Task: estimate the GAM result for Mg7In2 [P-31m] (remark: doubtful).
Answer: mean density of states in a window of roughly ±0.2 eV centred on EF 0.338 states/eV per atom

Task: estimate the DFT (r2SCAN) result for the (101̄0) surface of CrPPd [P6̄2m] (10.9 Å slab).
Answer: mean density of states in a window of roughly ±0.2 eV centred on EF 0.400 states/eV per atom, spin polarisation near the Fermi level 20.75 % and largest local magnetic moment (spin contribution) 3.505 Bohr magnetons

Task: estimate the DFT (PBEsol) result for the (101) surface of Mn₅Nb₄Zr [P4/mmm] (11.9 Å slab).
Answer: mean density of states in a window of roughly ±0.2 eV centred on EF 0.618 states/eV per atom, spin polarisation near the Fermi level -0.87 % and largest local magnetic moment (spin contribution) 3.607 Bohr magnetons

Task: estimate the DFT (PBEsol) result for the (110) surface of Ag₅CaLa₄ [P4/mmm] (5.2 Å slab) (remark: doubtful).
Answer: mean density of states in a window of roughly ±0.2 eV centred on EF 1.339 states/eV per atom

Task: estimate the DFT (r2SCAN) result for HfPt₈ [I4/mmm].
Answer: mean density of states in a window of roughly ±0.2 eV centred on EF 0.878 states/eV per atom

Task: estimate the DFT (PBEsol) result for a (110)-oriented film of AuGeLa₂ (~10 Å thick, indexed on the ordered crystal's axes, outermost La replaced by Ce).
Answer: mean density of states in a window of roughly ±0.2 eV centred on EF 2.914 states/eV per atom, spin polarisation near the Fermi level 72.47 % and largest local magnetic moment (spin contribution) 0.992 Bohr magnetons

Q: What does r2SCAN+rVV10 give for CrMo₂W [P4/mmm] (remark: doubtful)?
A: The mean density of states in a window of roughly ±0.2 eV centred on EF is 0.508 states/eV per atom and the mean carrier speed at the Fermi energy is 4.477 10⁵ m/s.

Task: estimate the DFT (PBEsol) result for a (101̄0)-oriented film of AlAs₂Zr₆ (~13 Å thick, indexed on the ordered crystal's axes, outermost Zr replaced by Hf).
Answer: mean density of states in a window of roughly ±0.2 eV centred on EF 0.967 states/eV per atom

Task: estimate the HSEsol+SOC result for the (0001) surface of Sn₂Ta [P6₄22] (14.8 Å slab).
Answer: mean density of states in a window of roughly ±0.2 eV centred on EF 0.498 states/eV per atom

Q: What does WC give for the (001) surface of Al₂PdPt₈ [C2/m] (5.9 Å slab)?
A: The mean density of states in a window of roughly ±0.2 eV centred on EF is 0.870 states/eV per atom.

Q: What does DFT (PBEsol) give for a (110)-oriented film of CoPdTiZr (~8 Å thick, indexed on the ordered crystal's axes, outermost Co replaced by Ir)?
A: The mean density of states in a window of roughly ±0.2 eV centred on EF is 0.842 states/eV per atom.

Q: What does HISS give for the (101) surface of GeTa₂ [I4/mcm] (8.0 Å slab)?
A: The mean density of states in a window of roughly ±0.2 eV centred on EF is 0.559 states/eV per atom.